formula; symmetry; method; remark; formation energy [eV/atom]
Mg-Zr-Cu compound Mg3ZrCu4; Im-3m; MS-PBEl; doubtful: it includes the strain energy of another functional's geometry; -0.03
Na2InAlSeS3; P1; r2SCAN; -; -1.23
ordered SnS0.4Se0.2Te0.4; C2/m; r2SCAN-L; doubtful: it includes the strain energy of another functional's geometry; -0.34
lithium silver chloride Li3AgCl4; I-42m; LDA; doubtful: it includes the strain energy of another functional's geometry; -1.59